Computed values

formula  space group  system  functional  remark  result
Rh$_{2}$AsBi  No. 14  neutral vacant As site, 32-atom cell, μ$_{i}$ = μ$_{i}$(pure element)  PBEsol  -  formation energy 2.66 eV
HfZr3NbN5  I4mm  neutral C interstitial, 50-atom cell  r2SCAN  doubtful: the cells may differ in a second way, such as a distortion that only some of them made, so their differences needn't come from the stated change  electronic density of states near the Fermi level (within about 0.4 eV) 0.266 states/eV per atom
TiPtIn  No. 189  -  LAK  -  magnetic moment 0.16 Bohr magnetons per atom
SrCaF$_{2}$  No. 166  (10$\bar{1}$0)-oriented surface, 11.8 Å thick film  r2SCAN  -  electronic density of states near the Fermi level (within about 0.2 eV) 0.301 states/eV per atom
calcium metaplumbate  No. 62  (100)-oriented surface, 5.9 Å thick film  HSE06  -  E$_{vac}$ − E$_{VBM}$ 6.65 eV
Pd6SnBi2  Cm  Ge substituting for Sn, 1 in 4  BEEF-vdW  doubtful: it includes the strain energy of another functional's geometry  substitutional energy 0.68 eV
MnFe2Ni  P3m1  (11-20) surface, 7.3 Å film  vdW-DF-cx  doubtful: it includes the strain energy of another functional's geometry  E$_{surf}$ 2.33 J/m²
HfTa$_{4}$Si$_{3}$  No. 140  -  r²SCAN+SOC  doubtful: it includes the strain energy of another functional's geometry  heat of formation -0.58 eV per atom
Nb$_{3}$AsTe$_{3}$  No. 176  As-site Sn, substitution level 1/6  MGGAC  -  electronic density of states near the Fermi level (within about 0.4 eV) 0.418 states/eV per atom
Sc5GaN6  Pmmm  -  HSE06  -  calculated maximum gap around the Fermi energy 1.348 eV; calculated energy gap between occupied and unoccupied states 1.348 eV
Cd$_{5}$S$_{2}$Te$_{3}$  No. 44  -  Stillinger-Weber (force field)  -  lowest zone-center optical phonon frequency (negative if imaginary) 51.33 cm-1
Nb$_{2}$Rh$_{3}$Zn  No. 123  (110)-oriented surface, 8.1 Å thick film  HSE06  -  electronic density of states near the Fermi level (within about 0.2 eV) 0.635 states/eV per atom
TiCu2Al  Fm-3m  -  r²SCAN+D3(BJ)  -  electronic density of states near the Fermi level (within about 0.4 eV) 0.398 states/eV per atom
Sr2AuAl  R3m  -  HSE06  -  electronic density of states near the Fermi level (within about 0.4 eV) 0.690 states/eV per atom
KInBr3  P-3  Ga substituting for In (site 2 of 2), 1 in 8  PBEsol  -  substitutional energy 0.04 eV
CuGeNO  No. 26  -  PBEsol  doubtful: two programs disagree under PBEsol  heat of formation -0.56 eV per atom